* LaYAl₄ intermetallic [F-43m, cubic], (3 3 1) slab: r²SCAN surface energy σ 1.22 J/m2
* potassium tantalum niobium oxide K₄Ta₃NbO₁₂ [R-3m, rhombohedral]: r²SCAN volume 12.7 Å3/atom